Calculated properties

compound	case	theory	remark	result
CH2C(CH)C(CH2)CH2* dissociation to CH2C(CH2)C(CH)CH* + H* over the Ru/Si-terminated CsCl-type RuSi(110) slab	-	harmonic transition-state theory on r2SCAN+rVV10//rev-vdW-DF2	the same calculation in rev-vdW-DF2 missed its lab check on barriers; the surface itself rearranges	log10 of the backward rate constant in s⁻¹ (300 °C, per site at unit coverages) 7.4
AlHBr2* → AlHBr* + Br* on Mo(110)	-	harmonic transition-state theory on rev-vdW-DF2	this method missed its lab check on barriers; a bond is so stretched that an adsorbate may be little more than its pieces; the saddle is mainly another motion than the bond's breaking	log10 of the backward rate constant in s⁻¹ (300 °C, per site at unit coverages) 6.4
the reaction RuHCl(CO)3* + H* → RuCl(CO)3* + H2* on Ru(0001)	-	harmonic transition-state theory on rev-vdW-DF2	this method missed its lab check on barriers; only an estimate, as no saddle converged	log10 of the backward rate constant in s⁻¹ (300 °C, per site at unit coverages) 7.7
CH3Cl* → CH3* + Cl* on Ir(111)	-	harmonic transition-state theory on RPBE//rev-vdW-DF2	a stray imaginary mode, so a lower structure may lie near; the program warned about an electronic state	log10 of the backward rate constant in s⁻¹ (300 °C, per site at unit coverages) -4.0; log10 of the reaction probability per collision from the gas (300 °C) -14.1
reaction OH* → H* + O* on Si-terminated tetragonal MoSi2(112) precovered with 14.5 O per nm²	slab cell with a surface area of 1.24 nm²	harmonic transition-state theory on RPBE//rev-vdW-DF2	the surface itself rearranges; the layer has a lower arrangement that the search missed; counts from the reactant's rearranged layer; the top may be too high, as its layer is in a higher form than the reactant's; may include a further rebuilding of the surface	log10 of the backward rate constant in s⁻¹ (300 °C, per site at unit coverages) -0.9
NH3(a) + F(a) → NH2(a) + HF(a) on Al3Ti(110) (Al-terminated)	-	harmonic transition-state theory on r2SCAN+rVV10//rev-vdW-DF2	the same calculation in rev-vdW-DF2 missed its lab check on barriers	log10 of the backward rate constant in s⁻¹ (300 °C, per site at unit coverages) 7.3
bond cleavage in adsorbed SiH3OC(CH3)(CHC(CH3)(O)) yielding the adsorbates SiH2OC(CH3)(CHC(CH3)(O)) and H on the Si-terminated (011) facet of the MnP-type phase of RhSi (cell edges b < a < c)	-	harmonic transition-state theory on optB88-vdW//rev-vdW-DF2	the same calculation in rev-vdW-DF2 missed its lab check on barriers; the saddle is mainly another motion than the bond's breaking	log10 of the backward rate constant in s⁻¹ (300 °C, per site at unit coverages) 1.1; log10 of the reaction probability per collision from the gas (300 °C) 0.0
the reaction Al(C2H5)3* → Al(C2H5)2* + C2H5* on Al/Ir-terminated IrAl(110)	-	harmonic transition-state theory on rev-vdW-DF2	this method missed its lab check on barriers; it probably has a faster way to split; no saddle, as the path falls straight to the products	log10 of the backward rate constant in s⁻¹ (300 °C, per site at unit coverages) 8.6; log10 of the reaction probability per collision from the gas (300 °C) 0.0